Computed values

With PBEsol, we obtain for Eu2MgHfO6 in R3 an energy to lift an f electron into the empty bands, in the Hubbard-I limit of 8.3 eV.
Calculations on O3 Yb2 in P-3m1 with PBEsol yield an energy to lift an f electron into the empty bands, in the Hubbard-I limit of 7.2 eV.
With PBEsol, we obtain for Cl1 O4 Yb3 in P4/mmm an energy to lift an f electron into the empty bands, in the Hubbard-I limit of 7.4 eV.
Calculations on NaEuMo2O8 in P-3m1 with PBEsol yield an energy to lift an f electron into the empty bands, in the Hubbard-I limit of 7.9 eV.
With PBEsol, we obtain for Al2 F2 O5 Yb3 in I4/mmm an energy to lift an f electron into the empty bands, in the Hubbard-I limit of 2.6 eV.
With PBEsol, we obtain for Bi1 Gd1 Li1 in Pnma an energy to lift an f electron into the empty bands, in the Hubbard-I limit of 8.1 eV.
Calculations on La4NpN5 in I4/mmm with PBEsol yield an energy to lift an f electron into the empty bands, in the Hubbard-I limit of 5.0 eV.
Calculations on YbVO4 in I41/amd with PBEsol yield an energy to lift an f electron into the empty bands, in the Hubbard-I limit of 7.1 eV.
With PBEsol, we obtain for Eu2 Na2 O5 Zn1 in P3m1 an energy to lift an f electron into the empty bands, in the Hubbard-I limit of 7.4 eV.
Calculations on Eu1 La1 O2 Se1 in Cmcm with PBEsol yield an energy to lift an f electron into the empty bands, in the Hubbard-I limit of 8.1 eV.
With PBEsol, we obtain for Sm3MgC in Pm-3m an energy to lift an f electron into the empty bands, in the Hubbard-I limit of 5.0 eV.
With PBEsol, we obtain for Cd2 Ga2 Sm1 in Imma an energy to lift an f electron into the empty bands, in the Hubbard-I limit of 5.4 eV.
With PBEsol, we obtain for Ba2 Eu1 O3 in R-3m an energy to lift an f electron into the empty bands, in the Hubbard-I limit of 1.0 eV.
Calculations on Pr1 Te4 Tl3 in R-3m with PBEsol yield an energy to lift an f electron into the empty bands, in the Hubbard-I limit of 4.6 eV.
Calculations on B2 Eu1 F2 O3 in P321 with PBEsol yield an energy to lift an f electron into the empty bands, in the Hubbard-I limit of 4.1 eV.
Calculations on Cu2 In1 Sm1 in Fm-3m with PBEsol yield an energy to lift an f electron into the empty bands, in the Hubbard-I limit of 5.1 eV.
With PBEsol, we obtain for A-type Eu2O3 in P-3m1 an energy to lift an f electron into the empty bands, in the Hubbard-I limit of 7.6 eV.
Calculations on Eu1 F6 Si1 in R-3m with PBEsol yield an energy to lift an f electron into the empty bands, in the Hubbard-I limit of 4.6 eV.
With PBEsol, we obtain for UBe2C2 in P-3m1 an energy to lift an f electron into the empty bands, in the Hubbard-I limit of 2.3 eV.
With PBEsol, we obtain for Hg5 Sm3 in Cmcm an energy to lift an f electron into the empty bands, in the Hubbard-I limit of 5.7 eV.
Calculations on Si2 Sm4 Tl3 in Cmmm with PBEsol yield an energy to lift an f electron into the empty bands, in the Hubbard-I limit of 5.6 eV.
Calculations on Al1 Eu1 Mg1 O4 in R3m with PBEsol yield an energy to lift an f electron into the empty bands, in the Hubbard-I limit of 7.8 eV.
With PBEsol, we obtain for C1 Sm3 Sr1 in Pm-3m an energy to lift an f electron into the empty bands, in the Hubbard-I limit of 5.2 eV.
Calculations on xenotime-type EuAsO4 with PBEsol yield an energy to lift an f electron into the empty bands, in the Hubbard-I limit of 8.9 eV.
With PBEsol, we obtain for Dy1 Na2 Sc1 Se4 in R-3m an energy to lift an f electron into the empty bands, in the Hubbard-I limit of 5.1 eV.
Calculations on Al1 Ir1 Pt1 Si1 U1 in P4/nmm with PBEsol yield an energy to lift an f electron into the empty bands, in the Hubbard-I limit of 3.1 eV.
With PBEsol, we obtain for Co4 P12 Yb1 in Im-3 an energy to lift an f electron into the empty bands, in the Hubbard-I limit of 0.8 eV.
With PBEsol, we obtain for Eu1 O6 Sb1 Ti1 in P312 an energy to lift an f electron into the empty bands, in the Hubbard-I limit of 8.0 eV.
With PBEsol, we obtain for Eu2 O6 S1 in I-42m an energy to lift an f electron into the empty bands, in the Hubbard-I limit of 8.5 eV.
With PBEsol, we obtain for ordered SmMg1.5Cd0.5 in P-3m1 an energy to lift an f electron into the empty bands, in the Hubbard-I limit of 5.5 eV.
With PBEsol, we obtain for C1 Mo2 Si2 Sm1 in P4/mmm an energy to lift an f electron into the empty bands, in the Hubbard-I limit of 5.5 eV.
With PBEsol, we obtain for Cu4 Ge4 U3 in Immm an energy to lift an f electron into the empty bands, in the Hubbard-I limit of 3.3 eV.